Computed values

[GW (G₀W₀@PBE)] monoclinic BaPd2S4 (P21/m), (001) biaxial strain, ε = -0.8%: theoretical band gap = 1.6 eV
[HSE06] α-B (R-3m), -0.8% uniaxial strain along [11-20]: theoretical band gap = 2.0 eV; vs observed: unstrained B (phase not stated): band gap 1.55 eV (298 K)
[r²SCAN] Ag2CdGeSe3Te (Cm), +1% uniaxial strain along [100], other dimensions held (remark: doubtful: the gap is so narrow that the bands may be crossed or inverted): theoretical band gap = 0.1 eV
[LDA] triclinic niobium pentaiodide (NbI5) (P-1): theoretical band gap = 0.7 eV; vs observed: NbI5 (phase not stated): band gap 1.0 eV
[HSE06] orthorhombic FeCuSi (Cmcm), pressurized to 16 GPa: theoretical band gap = 0.0 eV
[GAM] monoclinic YCoF5 (C2/c): theoretical band gap = 0.3 eV
[PBEsol] tetragonal Sc4FePd (P4/mmm), at the lattice parameters of Sc4FeCo: theoretical band gap = 0.0 eV
[HSE06] tetragonal Ti3HfCN3 (P4/mmm), +3% uniaxial deformation along [110]: theoretical band gap = 0.0 eV